First-principles data

When zinc mercury sulfide (ZnHgS2) (P-4m2) is calculated with HSE06 (remark: doubtful: it includes the strain energy of another functional's geometry), the formation energy referenced to the F-43m phases of HgS and ZnS is 16.78 meV per atom.